DFT results

With r²SCAN, we obtain for Ta11NbSe48I4 (P2) (remark: doubtful: the cells may differ in a second way, such as a distortion that only some of them made, so their differences needn't come from the stated change) a ΔE_mix vs. P4/mnc Nb3Se12I and P4/mnc Ta3Se12I of -1.508 meV/atom. With HISS, we obtain for Ta2NbSe12I (No. 114) (remark: doubtful: the cells may differ in a second way, such as a distortion that only some of them made, so their differences needn't come from the stated change) a ΔE_mix vs. P4/mnc Nb3Se12I and P4/mnc Ta3Se12I of -6.518 meV/atom.